Calculated properties

orthorhombic Al₄Co (Cmmm, #65) | r²SCAN | interband ε2 (3 eV) 20 | interband ε2 (5 eV) 8.4
tetragonal AgAcLiGe₂ (I-4m2, #119) | r²SCAN | interband ε2 (0.5 eV) 12 | interband ε2 (0.75 eV) 19 | interband ε2 (1 eV) 24 | interband ε2 (1.25 eV) 20 | interband ε2 (1.5 eV) 19 | interband ε2 (2 eV) 12
ScRu2In (Fm-3m) | r²SCAN | interband ε2 (0.5 eV) 113 | interband ε2 (0.75 eV) 47 | interband ε2 (1 eV) 34 | interband ε2 (1.25 eV) 18 | interband ε2 (1.5 eV) 8.4 | interband ε2 (2 eV) 11
orthorhombic Ga₂Pd₅La (Immm, #71) | r²SCAN | interband ε2 (0.5 eV) 45 | interband ε2 (0.75 eV) 32 | interband ε2 (1 eV) 29 | interband ε2 (1.25 eV) 30 | interband ε2 (1.5 eV) 25 | interband ε2 (2 eV) 23
tetragonal GaNbZr₂ (P4/mmm, #123) | r²SCAN | interband ε2 (0.5 eV) 70 | interband ε2 (0.75 eV) 46 | interband ε2 (1 eV) 41 | interband ε2 (1.25 eV) 34 | interband ε2 (1.5 eV) 33 | interband ε2 (2 eV) 23
tetragonal ThAsSe (P4/nmm, #129) | r²SCAN | interband ε2 (0.5 eV) 6.9 | interband ε2 (0.75 eV) 2.6 | interband ε2 (1 eV) 2.1 | interband ε2 (1.25 eV) 4.3 | interband ε2 (1.5 eV) 3.9 | interband ε2 (2 eV) 3.7
rhombohedral AlCuNiY (R3m, #160) | r²SCAN | interband ε2 (0.5 eV) 65 | interband ε2 (0.75 eV) 39 | interband ε2 (1 eV) 22 | interband ε2 (1.25 eV) 15 | interband ε2 (1.5 eV) 12 | interband ε2 (2 eV) 12
cubic MnCrV₂ (F-43m, #216) | r²SCAN | interband ε2 (3 eV) 23 | interband ε2 (5 eV) 9.7
rock-salt LaSe (Fm-3m) | r2SCAN+rVV10 | interband ε2 (3 eV) 1.5 | interband ε2 (5 eV) 7.4
rhombohedral Al₃SrGe₃ (R-3, #148) | r²SCAN | interband ε2 (0.5 eV) 15 | interband ε2 (0.75 eV) 12 | interband ε2 (1 eV) 11 | interband ε2 (1.25 eV) 11 | interband ε2 (1.5 eV) 7.5 | interband ε2 (2 eV) 4.0
orthorhombic In₅Rh (Pmma, #51) | r²SCAN | interband ε2 (0.5 eV) 61 | interband ε2 (0.75 eV) 56 | interband ε2 (1 eV) 49 | interband ε2 (1.25 eV) 51 | interband ε2 (1.5 eV) 50 | interband ε2 (2 eV) 29
hexagonal Sc₄Y₅ (P6₃/mcm, #193) | r²SCAN | interband ε2 (3 eV) 9.4 | interband ε2 (5 eV) 3.8